Calculated properties

At the HSE03 level, Hf$_{2}$BiNaO$_{6}$ [No. 225] shows a computed band gap of 1.95 eV.
At the LDA level, Co$_{3}$N$_{4}$ [No. 227] (lattice fixed to that of Co$_{3}$O$_{4}$) (remark: doubtful) shows a computed band gap of 0.00 eV.
At the r2SCAN level, ordered Ge$_{0.375}$Si$_{0.625}$ [No. 38] shows a computed band gap of 0.52 eV.
According to HSE06, SnPb$_{4}$Se$_{5}$ [No. 139] (+1.6% [001] uniaxial strain) has a computed band gap of 0.53 eV.
According to PBE+D3(BJ), TaZr$_{2}$TiSe$_{8}$ [No. 12] has a computed band gap of 0.00 eV.
At the GW (G₀W₀@PBE) level, AlGaInAs$_{3}$ [No. 44] shows a computed band gap of 1.26 eV.
According to PBE, HfBaO$_{2}$S [No. 99] has a computed band gap of 2.82 eV.
At the HSE03 level, tribarium tungstate [No. 148] shows a computed band gap of 4.06 eV.
At the PBE0 level, wurtzite aluminium antimonide shows a computed band gap of 2.26 eV. In experiments on AlSb (phase not stated), the band gap is 1.6 eV (indirect, conduction minimum at X).
According to HSE06@PBE, SnPbBa$_{2}$Cl$_{8}$ [No. 99] has a computed band gap of 4.01 eV.
At the r2SCAN+D3(BJ) level, GaAlSc$_{2}$SiO$_{8}$ [No. 8] ((010)-plane biaxial strain: +2%) shows a computed band gap of 4.01 eV.
At the r2SCAN level, Mo$_{2}$WNbS$_{8}$ [No. 8] (at a pressure of 3 GPa) shows a computed band gap of 0.00 eV.
According to LDA, anti-CdCl2-type dicesium oxide ((0001)-plane biaxial strain: +1.2%) has a computed band gap of 1.04 eV. In experiments on Cs2O (R-3m), the band gap is 2.1 eV (n-type, approximate).
According to PBE0@PBE, willemite-II Si3N4 [I-43d] (at 16 GPa) has a computed band gap of 6.33 eV. Measurements on Si3N4 (amorphous) at ambient pressure find a band gap of 5.0 eV (298 K).
At the PBEsol level, Mo3AlC2 [P63/mmc] (+2.4% biaxial strain in the (0001) plane, other dimensions held) shows a computed band gap of 0.00 eV.
According to HSE06@PBE, germanium disulphide [No. 180] has a computed band gap of 1.96 eV. Experiment gives GeS2 (amorphous) an optical gap of 3.2 eV (298 K, approximate).